## Mo3Si in Pm-3n, free-standing 0.48 nm diameter [100] nanowire, 6 atoms per repeat, as Mo4Si2
PBEsol on rescaled r²SCAN geometries results
broadened density of states at the Fermi level (E_F in the band gap): 0.0186 states/(eV atom)

## a-Ta₂O₅ slab with 4.7 OH per nm² following the reaction MoCl₅ → MoCl₄(ads) + Cl(ads) (one O migrates from the surface onto Mo during relaxation of the product), reaction MoOCl4* + H2 → MoHOCl3* + HCl, at a gas pressure of 10 Pa, in a 1.27 nm² simulation cell
transition-state theory on rev-vdW-DF2//r²SCAN+rVV10 results
remark: not checked against measurements; one patch of a glass that a learned potential made; the precursor's own reaction is doubtful; the reference surface relaxed to a lower form; the slab has a lower form
log10 of the net rate per site in s⁻¹ at 150 °C, ignoring competing reactions: -11.2
log10 of the net rate per site in s⁻¹ at 250 °C, ignoring competing reactions: -8.6
log10 of the net rate per site in s⁻¹ at 350 °C, ignoring competing reactions: -6.8
log10 of the net rate per site in s⁻¹ at 450 °C, ignoring competing reactions: -5.5

## bare (111) face of copper, reaction Hthd → C11H19O2* + H* (by C-H scission; Hthd = 2,2,6,6-tetramethyl-3,5-heptanedione (enol)), 1.48 nm² surface unit cell
r²SCAN+rVV10 results
remark: not checked against measurements
E(adsorbed products) − E(separated reactants): -0.39 eV

## In-Ga-Zn oxide (amorphous, 1:1:4 metal atomic ratio), O atom (bonded to 1 Ga and 3 Zn at 1.81 to 2.23 Å), quenched structure 1, no defects
LAK on r²SCAN geometries results
remark: such values missed their lab check; a learned potential made the glass
¹⁷O NMR quadrupolar coupling parameter C_Q: -2.12 MHz

## product complex of the gas-phase silylation Co(tmeda)Cl2 + SiH4 → Co(tmeda)(SiH3)Cl + HCl, quartet; tmeda: tetramethylethylenediamine
ωB97M-V//ωB97X-D3(BJ) results
remark: not checked against measurements
enthalpy at 298 K with respect to the infinitely separated reactants: 118.4 kJ mol⁻¹

## titanium monoaluminide (TiAl) in P4/mmm, slip by 1/6[112̄] on the (111) plane, ε_xx = ε_yy = +2%, with x and y in the plane
r2SCAN results
Burgers vector magnitude of the slip: 1.680 angstrom

## an O vacancy near the interface of nitrided SiO2 on the polar faces of 4H-SiC, 3.9 Å into the amorphous SiO2 from interface 1, the Si face, (0001), of 4H-SiC against nitrided SiO2, at a site bonded to 2 Si
TASK results
remark: one site in one model; shallow levels aren't counted
q (stable for all E_F in the 4H-SiC gap): 0.00 e

## OH-terminated amorphous SiO₂ (4.1 OH nm⁻²), reaction O-H* + HfCp2Cl2 → O-Hf(C5H5)Cl2* + CpH (HfCp2Cl2 = dichlorobis(cyclopentadienyl)hafnium) at a full inhibitor layer of (dimethylamino)trimethylsilane (bound by SiMe3(NMe2) + H* → SiC3H9* + C2H7N; 2.8 per nm²), 1.45 nm² surface unit cell
r²SCAN+rVV10 results
remark: not checked against measurements; a higher saddle may lie on the way; a spectator ligand has slipped on or left its metal; one patch of a glass that a learned potential made; the slab has a lower form
E_TS − E(separated reactants): 3.33 eV
E_TS − E_IS, with the adsorbed state as initial state (IS): 3.96 eV
ΔE_TS, inhibited minus uninhibited surface, each at its best site: 3.26 eV

## Zr₄Al₃ in P6/mmm, Zr interstitial, lowest-energy non-dumbbell interstitial found, in an open site
r2SCAN results
relaxation volume in a 112-site supercell: 27.1 Å³
Q_Bader(Zr_i): -0.49 e

## atomic S adsorbed on bare C54-TiSi2(001), adsorbate density 0.64 nm^-2
rev-vdW-DF2 results
remark: not checked against measurements; the thin slab distorts; the surface is metastable, as it has a lower form
E_ad (negative values indicate attraction to the surface): -5.41 eV

## OH-terminated amorphous Al₂O₃ (7.2 OH nm⁻²), reaction O-[C4H12NSi]* + HfCl4 → O-HfCl3* + [C4H12NSi]Cl at a full inhibitor layer of bis(dimethylamino)dimethylsilane (bound by SiMe2(NMe2)2 + H* → SiC4H12N* + C2H7N; 1.8 per nm²), less one molecule per cell,, 1.11 nm² surface unit cell
r²SCAN+rVV10 results
remark: an unconfirmed saddle; one patch of a glass that a learned potential made; the slab has a lower form
q_B(reacting O, TS) from Bader charge analysis: -1.43 e
q_B(reacting Si, TS) from Bader charge analysis: 2.95 e
q_B(reacting Hf, TS) from Bader charge analysis: 2.50 e
q_B(reacting Cl, TS) from Bader charge analysis: -0.74 e

## H-passivated Si(110) (one H per top Si atom) in which 4.8 H/nm² have been swapped for Br, surface unit cell of 1.25 nm²
r²SCAN+rVV10 results
average Bader charge on added Br atoms coordinated to 1 Si: -0.67 e
d(Br-Si), mean for added Br bonded to 1 Si: 2.247 angstrom